Calculated properties

At the r²SCAN+rVV10 level, BaSi2Se5 (space group Fd-3m, #227) shows a volumetric mass density of 4.26 g/cc, an energy above the lowest-energy combination of other phases of 2 meV per atom and an atomization energy per atom of 4.20 eV atom⁻¹.
According to r²SCAN+rVV10, Tl2Te2Br (space group Immm, #71) has an energy width ΔE of the transparent range above the lowest plasmon resonance of 0.00 eV, a spectral width of the hyperbolic region of 2.17 eV, a C* of 44, a color coordinate L* of 79, a red–green coordinate a* of 1 and a b* of 44.
According to r²SCAN+rVV10, Ba3Ag2Te6 (space group Imm2, #44) has a net magnetization of 0.0 Bohr magnetons per atom.
At the r²SCAN+D4 level, Mo2TeO8 (space group P-3m1) shows an exfoliation energy per unit area of 26.3 meV Å⁻².
According to r²SCAN+rVV10, BaPb3S4 (space group Pm-3m, #221) has an average volume per atom of 28 A^3/atom.
According to r²SCAN, averaged at 300 K, herzenbergite (tin(II) sulfide) has a mean hole effective mass mh* of 0.33 mₑ. In the lab, it shows a hole mass of 0.95 m_e (orthorhombic, density-of-states).
At the DFT-r2SCAN level, Ti3IrB4 (space group Pmmm, #47) shows an average volume per atom of 10 A^3/atom.
At the the Wannier-Mott model (on r²SCAN's masses and permittivity) level, Sr3SnTe4 (space group Pm-3m) shows an exciton radius in the hydrogenic Wannier-Mott model of 109.6 Å and an exciton binding energy in the hydrogenic Wannier model of 0.006 eV.